Computed values

DFT (PBE) gives AlCo2Ti (110) (space group P4/mmm) (8.3-Å-thick slab) a density of states within about 0.2 eV of the Fermi level of 0.525 states/eV per atom and a largest spin moment on one atom of 0.000 μB.
DFT (PBE) gives AgCuNiSn (100) (space group Pmn21) (8.9-Å-thick slab) a density of states within about 0.2 eV of the Fermi level of 0.491 states/eV per atom.